Calculated properties

DFT (r2SCAN) gives Ag at the Σ5 symmetric tilt grain boundary on the (210) plane with [001] tilt axis in fcc Ir (solute on the Ir site 3.7 Å away from the interface plane, boundary area of 0.83 nm² per solute atom) (remark: this method missed its lab check) an impurity segregation energy with respect to the substitutional position in bulk Ir (negative = attractive) of -0.18 eV.